Computed values

Au1 In2 Ni1 [P-3m1, no. 164] by r2SCAN => imaginary dielectric function ε_2 (interband only) at 3 eV 11, imaginary dielectric function ε_2 (interband only) at 5 eV 4.0
BaMg2Ag4Zn [R-3m] by r2SCAN => imaginary dielectric function ε_2 (interband only) at 3 eV 5.1, imaginary dielectric function ε_2 (interband only) at 5 eV 2.9
Ag1 Fe1 Pd2 [P4/mmm, no. 123] by r2SCAN => imaginary dielectric function ε_2 (interband only) at 0.5 eV 42, imaginary dielectric function ε_2 (interband only) at 0.75 eV 34, imaginary dielectric function ε_2 (interband only) at 1 eV 24, imaginary dielectric function ε_2 (interband only) at 1.25 eV 22, imaginary dielectric function ε_2 (interband only) at 1.5 eV 19, imaginary dielectric function ε_2 (interband only) at 2 eV 22
Ir1 La1 Pd1 [Imma, no. 74] by r2SCAN => imaginary dielectric function ε_2 (interband only) at 0.5 eV 57, imaginary dielectric function ε_2 (interband only) at 0.75 eV 34, imaginary dielectric function ε_2 (interband only) at 1 eV 33, imaginary dielectric function ε_2 (interband only) at 1.25 eV 38, imaginary dielectric function ε_2 (interband only) at 1.5 eV 42, imaginary dielectric function ε_2 (interband only) at 2 eV 23